* Pd$_{4}$Ti$_{2}$HfSb$_{4}$(110) (I$\bar{4}$2m), top layer Pd, then Ti$_{2}$Sb$_{2}$, from the bulk band edges: HSE06 hybrid DFT electron affinity 3.61 eV
* Sr$_{2}$MgB$_{2}$O$_{6}$(11$\bar{2}$) (C2/m), top layer 2 O, then Sr, from the bulk band edges: HSE06 hybrid DFT electron affinity -0.21 eV
* Cu$_{2}$CsBr$_{3}$(131) (Cmcm), top layer Cu, then Br, from the bulk band edges: r²SCAN+rVV10 electron affinity 2.85 eV
* WYN$_{3}$(001) (C2/c), top layer N, then 2 N, from the bulk band edges: HSE06 hybrid DFT electron affinity 3.22 eV
* AlMgON(110) (Pca2$_{1}$), top layer O, then Mg, from the bulk band edges: HSE06 hybrid DFT electron affinity 0.99 eV
* LaYO$_{4}$(010) (Cm), top layer LaYO$_{4}$, then LaYO$_{4}$, from the bulk band edges: r2SCAN meta-GGA electron affinity 0.60 eV
* TiCrIn$_{2}$F$_{8}$(010) (P$\bar{1}$), top layer a half-occupied layer of In, then 2 F, from the bulk band edges: r²SCAN+U+rVV10 electron affinity 2.97 eV
* GaBiF$_{6}$(11$\bar{2}$0) (R$\bar{3}$), top layer F, then 2 F, from the bulk band edges: HSE06 hybrid DFT electron affinity 3.07 eV
* Ru$_{3}$Nb$_{2}$Ge$_{2}$(01$\bar{1}$5) (R3m), top layer Ge, then Ru and Nb, from the bulk band edges: HSE06 hybrid DFT electron affinity 3.96 eV
* potassium fluorohafnate(110) (Fm$\bar{3}$m), top layer 2 F, then K$_{2}$HfF$_{2}$, from the bulk band edges: HSE06 hybrid DFT electron affinity 1.13 eV
* V$_{2}$Ti$_{3}$O$_{9}$(20$\bar{1}$) (C2/c), top layer O, then Ti, O, O, O, Ti, O, V$_{2}$O, O, Ti, O, O, O, Ti, O, O and O, from the bulk band edges: r²SCAN+U electron affinity 4.39 eV
* Sr4RuO6 (R-3c), (01-12) surface, ending in O over Sr, from the bulk band edges: r2SCAN meta-GGA electron affinity 3.36 eV
* ZnCdGe$_{2}$As$_{4}$(001) (I$\bar{4}$), top layer a half-occupied layer of As, then CdGe, from the bulk band edges: r2SCAN meta-GGA electron affinity 4.76 eV
* Cr$_{3}$Sr$_{2}$O$_{8}$(010) (P$\bar{1}$), top layer O, then O and Sr, from the bulk band edges: r²SCAN+U electron affinity 3.93 eV
* Zn$_{3}$V$_{4}$P$_{6}$O$_{24}$(010) (P$\bar{1}$), top layer O (out of VO$_{3}$), then VO$_{2}$ (out of VO$_{3}$) and P, from the bulk band edges: r²SCAN+U electron affinity 4.50 eV
* WMo2Se6 (P-6m2), (0001) surface, ending in Se over Mo, Se and Se, from the bulk band edges: r²SCAN+rVV10 electron affinity 4.10 eV
* zinc-blende boron monophosphide(110) (F$\bar{4}$3m), top layer BP, then BP, from the bulk band edges: r2SCAN meta-GGA electron affinity 4.27 eV
* Cd8Te7Se (F-43m), (210) surface, ending in 2 Cd (out of 3 Cd) over Te3Se, from the bulk band edges: r²SCAN+rVV10 electron affinity 4.67 eV
* Cd$_{3}$TeS$_{2}$(100) (Fdd2), top layer Cd, then CdTeS$_{2}$, from the bulk band edges: HSE06 hybrid DFT electron affinity 4.48 eV
* La2TiO5 (Pnma), (101) surface, ending in O over Ti, from the bulk band edges: HSE06 hybrid DFT electron affinity 1.36 eV
* TcSbO$_{2}$F$_{8}$(10$\bar{1}$) (P2$_{1}$/c), top layer O (out of OF$_{2}$), then O, F (out of OF$_{2}$), Tc (out of TcF), 2 F, F, 2 F, F (out of TcF), OF (out of OF$_{2}$), Sb, O, Sb, 2 F (out of OF$_{2}$) and TcF, from the bulk band edges: HSE06 hybrid DFT electron affinity 5.29 eV
* KPrF4 (Pnma), (100) surface, ending in half a plane of F over 2 F and F, from the bulk band edges: r2SCAN meta-GGA (remark: 4f levels left out) electron affinity 0.47 eV
* ZnKAs(11$\bar{2}$0) (P6$_{3}$/mmc), top layer ZnKAs, then ZnKAs, from the bulk band edges: r²SCAN+rVV10 electron affinity 2.90 eV
* InTeI (P21/c), (100) surface, ending in I over Te, from the bulk band edges: r²SCAN+rVV10 electron affinity 4.26 eV